Computed values

| Compound | Space group | System | Theory | Remark | Result |
|---|---|---|---|---|---|
| H-precovered Si0.75Ge0.25(001)-(2×1), reaction site excepted, under −1.0% epitaxial strain to match Si | - | reaction Si2H6(g) → SiH3* + SiH3* (dissociative adsorption) at the two atoms of one dimer (bare Ge and bare Ge), 2.36 nm² cell | transition-state theory on r2SCAN+rVV10 | this method missed its lab check on barriers; one random arrangement of the alloy | log10 of the surface reaction rate constant in s⁻¹, starting from the adsorbed state, at 800 °C 9.9; log10 of the surface reaction rate constant in s⁻¹, starting from the adsorbed state, at 1000 °C 10.2 |
| [Al(HO2)3(H2O)3]⁰(aq) | - | octahedral, singlet, ligand bound by 3 O, protonated at O ×3; ligand, in any protonation state: peroxide | B3LYP-D4/C-PCM with no outer waters | - | shortest Al–O bond distance to the ligand 1.854 Å; longest bond length from Al to the ligand's O 1.878 Å; shortest bond distance between aluminum and an aqua ligand 1.969 Å; longest Al–OH2 bond length 1.997 Å |
| bare C54-TiSi2(001) | - | N atom (bonded to 2 C and Si) of intact adsorbed SiMe2(NMe2)2, coverage 0.64 per nm² | r2SCAN ΔSCF on r2SCAN+rVV10 geometries | not checked against measurements; the thin slab distorts; the surface is metastable, as it has a lower form | initial-state part of the N 1s shift (relative to N bonded to 2 C and Si in gaseous SiMe2(NMe2)2, after adding the adsorbate-free surface's work function) 1.48 eV |
| zinc blende GaP | - | - | r2SCAN + Boltzmann transport (3- and 4-phonon scattering) | only informally compared with measurements | κL (300 K, isotopically pure) 115 W/m-K |
| antiparallel bilayer of BN in Ab Ac stacking | - | sites lettered from the bottom, anions in capitals | DFT (LDA) | not checked against measurements | energy relative to Ab Ba stacking 22.68 meV per unit cell; interlayer separation measured between the facing planes of atoms 3.540 Å |
| aqueous-phase hydrolysis of the Si–O linkage in Si(CH3)3-OSiH3, a cluster mimicking a low-dielectric-constant organosilicate, with the assistance of NH3 | - | 3 further explicit waters, etchant at 1 mol/L, direct path with no adduct | LC-ωPBE-D3(BJ)/SMD//B3LYP-D4 | this method missed its lab check | overall free-energy barrier ΔG‡ (25 °C, largest climb from the reactants or any earlier minimum) 93.9 kJ mol⁻¹; base-10 logarithm of the per-bond Eyring rate in s⁻¹ at 25 °C and an etchant concentration of 1 mol L⁻¹ -3.7 |
| an adlayer of SiH on Si-terminated Mo5Si3(110) | - | 1.01 nm² cell | optB88-vdW//rev-vdW-DF2 | not checked against measurements | E_f per adsorbate at 1.0 nm⁻² (average, referenced to SiH4(g) and H2(g)) -0.45 eV; E_f per adsorbate at 6.0 nm⁻² (average, referenced to SiH4(g) and H2(g)) -0.43 eV; E_f per adsorbate at 8.0 nm⁻² (average, referenced to SiH4(g) and H2(g)) -0.35 eV; E_f per adsorbate at 9.9 nm⁻² (average, referenced to SiH4(g) and H2(g)) -0.25 eV; E_f per adsorbate at 10.9 nm⁻² (average, referenced to SiH4(g) and H2(g)) -0.22 eV; E_f per adsorbate at 11.9 nm⁻² (average, referenced to SiH4(g) and H2(g)) -0.13 eV |
| amorphous SiO2 with a monoclinic HfO2(001) overlayer | - | O atom (bonded to 3 Hf at 2.03 to 2.24 Å; 2.2 Å from the defect's centre; 2.9 Å into the monoclinic HfO2 from the interface) at an O vacancy (charge +2; 1.8 Å into the monoclinic HfO2 from the interface) in a stack | r2SCAN ΔSCF on HSE06 geometries | atoms' shifts narrowly missed their lab check; one small model of the interface; atoms move off their sites | XPS binding-energy shift of O 1s from the same atom's defect-free value 0.77 eV |
| reactant complex of the gas-phase ligand exchange RuOF4 + SiH3N(CH3)2 → RuO(N(CH3)2)F3 + SiH3F | - | singlet | ωB97X-D3(BJ) | - | r(Si–F) for the bond made in the reaction 2.15 Å; Mayer bond order of the Si–F bond formed in the reaction 0.28 |
| wurtzite AlN with Mg on 4.17% of the cation sites and Zr on 4.17% of the cation sites | - | stress-free, one quasi-random Al44Mg2Zr2N48 cell, single domain | DFT (LDA) | not checked against measurements | second-order elastic constant C11 368 GPa; second-order elastic constant C12 145 GPa; second-order elastic constant C13 119 GPa; second-order elastic constant C33 326 GPa; second-order elastic constant C44 109 GPa |
| Hf(MeCp)2Me(OMe) adsorbed on amorphous SiO2 with 4.1 OH per nm² | - | coverage 0.69 per nm², intact | r2SCAN+rVV10 | one small patch, and a learned potential made the glass; the surface is metastable, as it has a lower form | slab deformation energy 0.45 eV; adsorbate preparation energy 0.12 eV; interaction energy of the strained adsorbate and surface in the distortion/interaction analysis -2.07 eV; nonlocal correlation contribution to the adsorption energy (dispersion) -0.79 eV |
| gas-phase dissociative ionization e⁻ + CuCp(thf) → CuCp⁺ + THF + 2 e⁻ | - | thf: tetrahydrofuran | ωB97M-V//ωB97X-D3(BJ) | not checked against measurements | thermochemical onset at 0 K 8.56 eV |
| orthorhombic HfO2 | Pca2_1 | La incorporated on the Hf sublattice (La_{Hf}), with the pure elements as reservoirs | r2SCAN with HSE06 band edges | not checked against measurements | defect formation energy E^f for a mid-gap Fermi level 1.81 eV; lowest-formation-energy charge state at midgap -1 e |
| electron-induced dipolar dissociation of gaseous Mo(NH2)3 into Mo(NH2)2⁺ and NH2⁻ | - | - | CCSD(T)//ωB97X-D3(BJ) | not checked against measurements | thermochemical onset at 0 K 9.76 eV |
| zinc blende InP | - | W incorporated on the In sublattice (W_{In}) | DD-RSH-CAM | - | nearest-neighbour distance dNN of W (neighbour: P), charge +1 2.38 Å; off-center distance of the W dopant, charge state +1 0.05 Å; nearest-neighbour distance dNN of W (neighbour: P), charge 0 2.36 Å; off-center distance of the W dopant, charge state 0 0.02 Å |
| the gas-phase reaction BHI2 → BHI + I | - | - | ωB97M(2)//PBE0-D3(BJ) | not checked against measurements | enthalpy change for the reaction at 298 K 346.4 kJ mol⁻¹ |
| H-terminated Si0.5Ge0.5(100)-(2×1) with one H per dimer atom | - | etch step (*Ge)2(*GeH)SiH + H(g) → (*Ge)(*GeH)SiH2 + *Ge• (H• breaking the Si-Ge back bond, from the Si side), at a site with one Si that starts bonded to H at 1.49, Ge at 2.38, Ge at 2.39 and Ge at 2.45 Å, whose 2.39 Å bond breaks, 1.22 nm² cell | r2SCAN+rVV10 | not checked against measurements; one random arrangement of the alloy | energy of reaction (infinitely separated reactants to product) -1.20 eV |
| gas-phase oxidative addition IrCp(CO) + NH3 → IrH(NH2)Cp(CO) | - | - | ωB97M-V on a saddle from the learned potential OrbMol-v2 | not checked against measurements; DFT didn't confirm this saddle; strong spin-orbit coupling is left out | transition-state electronic energy relative to the separated reactants (triplet path) 160.3 kJ/mol |
| gas-phase reaction Ag(hfac)(NMe3) → Ag(hfac) + NMe3 | - | hfac: hexafluoroacetylacetonato | a collision-limit estimate on PBE0-D3(BJ) | not checked against measurements | log10 k∞ (s⁻¹), upper bound, 200 °C 5.9; log10 k∞ (s⁻¹), upper bound, 300 °C 8.1; log10 k∞ (s⁻¹), upper bound, 400 °C 9.6 |
| H-terminated Si(100)-(2×1) (initially one H per dimer atom) with 1.7 H atoms per nm² replaced by F | - | recoil ejection of F from the surface, kick along the outward normal to the F atom, which has 1 F-Si bond to the surface and is outermost, 1.18 nm² cell at 0 K | PBEsol on r2SCAN geometries | the same calculation in r2SCAN missed its lab check on differences between elements' cohesive energies | energy required to fully detach neutral F without re-optimisation of any atomic positions 6.18 eV |
| ScF3(100) at its fivefold site | - | reaction Sc(C2H5)* + 2 F* → Sc vacancy + ScF2(C2H5)(g) at a top Sc atom (originally bonded to 5 F), 1.62 nm² cell | HSE06-D3(BJ)//r2SCAN+rVV10 | not checked against measurements; the vacancy's form may be peculiar to r2SCAN+rVV10 | energy required for desorption of the etch product 5.44 eV |
| amorphous In-Ga-Zn-O (In:Ga:Zn = 1:3:2) | - | O atom (bonded to 1 In, 1 Ga and 1 Zn; 2.73 Å from the defect) at an O vacancy holding one H (charge -1; as H on metal; the missing O was bonded to 1 In, 1 Ga and 1 Zn; nearest metals Zn at 1.5 Å, Ga at 1.6 Å, In at 2.4 Å, Ga at 3.1 Å and Zn at 3.3 Å) | LAK on r2SCAN geometries | such values missed their lab check; a learned potential made the glass; the structure isn't a minimum in HSE06; metals trap two of the electrons, and in HSE06 such forms are almost never as stable as charge +1 | oxygen-17 quadrupolar coupling C_Q 3.67 MHz |
| hydrogenated amorphous silicon carbonitride (SiCN:H) with 39% H (modelled as Si36N22C28H54) | - | reaction Si-N + H2S → Si-SH + H-N of one molecule with one Si-N bond, at one 1.71 Å bond picked for a low transition state, with the attacked Si bonded to 4 N, and the leaving N to 1 H and 2 Si at angles of 112° and 127° to the bond | r2SCAN+rVV10 | the glass is a bond-switching model; the attacked bond doesn't fully break; the product is barely a minimum | ΔE_ZPE for the reaction (starting from the free gas and the empty glass) 0.18 eV |
| tetragonal InCuPt2 | P4/mmm | - | DFT (PBEsol) | not checked against measurements | square of the intraband plasma energy along the a axis 19.9 eV²; squared Drude plasma frequency (ħω_p)² along c 36.2 eV² |
| amorphous gallium zinc oxide with an atomic Ga:Zn ratio of 1:1 | - | Zn atom (neighbours O at 1.93, 1.97 and 2.03 Å; nearest metal Ga at 2.77 Å; 1.91 Å from the defect) at an O vacancy (charge +1; the missing O was bonded to 2 Ga and 2 Zn; nearest metals Ga at 1.9 Å, Zn at 1.9 Å, Zn at 2.5 Å, Zn at 3.0 Å and Ga at 3.1 Å) | LAK on r2SCAN geometries | a learned potential made the glass; this form is never the stable one in HSE06 | s-like net spin within the atom's PAW radius 0.028 electrons; p-electron spin moment of the atom within its PAW sphere 0.026 electrons; nd↑ − nd↓ in the atom's PAW sphere 0.008 electrons |
| amorphous HfO2 on amorphous InGaZnO4 | - | model's 2 Zn atoms bonded to three O in the amorphous InGaZnO4 in a stack | PBEsol on HSE06 geometries | atoms' shifts narrowly missed their lab check; one small model of the interface | site-averaged Zn 2p XPS binding energy shift from the mean peak position inside the amorphous InGaZnO4 (initial-state approximation) -0.05 eV; minimum initial-state Zn 2p core-level shift relative to the mean line inside the amorphous InGaZnO4 -0.18 eV; maximum initial-state Zn 2p core-level shift relative to the mean line inside the amorphous InGaZnO4 0.08 eV |
| anosovite-type Ta3N5 | - | As at an interstitial site (As_{i}), in the growth that favours it most, with chemical potentials relative to the elements of 0 eV for As | r2SCAN with HSE06 band edges | a lower state may be missing; the defect may not keep this charge in a larger cell; not checked against measurements | ΔEf(q = -2) with the Fermi energy at the VBM 8.55 eV |
| amorphous indium zinc oxide with an atomic In:Zn ratio of 1:1 | - | O atom (bonded to 4 In; 3.14 Å from the defect) at interstitial H (charge -1; as a hydroxyl; nearest metals Zn at 2.7 Å, In at 2.7 Å, In at 2.8 Å, Zn at 2.8 Å and In at 3.0 Å) | LAK on r2SCAN geometries | such values missed their lab check; a learned potential made the glass; it may ionize in a larger cell; metals trap two of the electrons, and in HSE06 such forms are almost never as stable as charge +1; includes a lasting rearrangement of the glass | oxygen-17 quadrupolar coupling C_Q -0.85 MHz |
| aqueous cleavage of the Si-O bond of SiF2-O in the ring SiF2O(SiH2O)2 (a cluster model of strained SiO2) by F⁻ | - | 3 further explicit waters, etchant at 1 mol/L, associative path | LC-ωPBE-D3(BJ)/SMD//B3LYP-D4 | this method missed its lab check | overall free-energy barrier ΔG‡ (25 °C, largest climb from the reactants or any earlier minimum) 32.8 kJ mol⁻¹; base-10 logarithm of the per-bond Eyring rate in s⁻¹ at 25 °C and an etchant concentration of 1 mol L⁻¹ 7.0 |
| β-Si3N4(0001) with 6.0 OH/nm² and 6.0 NH/nm² | - | reaction OH* + EtOH → OEt* + H2O (EtOH = ethanol), 1.50 nm² cell | HSE06-D3(BJ)//r2SCAN+rVV10 | r2SCAN+rVV10 missed its lab check on barriers; the slab has a lower form | ΔE‡ (from the adsorbed state) 2.24 eV; apparent activation energy relative to the separated reactants 1.50 eV |
| (3-aminopropyl)triethoxysilane adsorbed on bare RuO2(110) | - | coverage 0.85 per nm², intact | r2SCAN+rVV10 | the slab's magnetism is unchecked; the slab's magnetism is probably much exaggerated; at best metastable, as a reacted form is lower in r2SCAN+rVV10 | slab deformation energy 0.24 eV; adsorbate preparation energy 0.80 eV; interaction energy of the strained adsorbate and surface in the distortion/interaction analysis -5.03 eV; nonlocal correlation contribution to the adsorption energy (dispersion) -1.23 eV |
| a-Si2N2O with mixed termination (1.7 NH2 + 3.4 OH + 3.4 NH per nm²) | - | reaction N-H* + MoCl5 → N-MoCl4* + HCl, 1.18 nm² cell | r2SCAN+rVV10 | this method missed its lab check on barriers; its edge-sharing tetrahedra may be unusually reactive; one patch of a glass that a learned potential made; the slab has a lower form | apparent activation energy relative to the separated reactants -0.55 eV |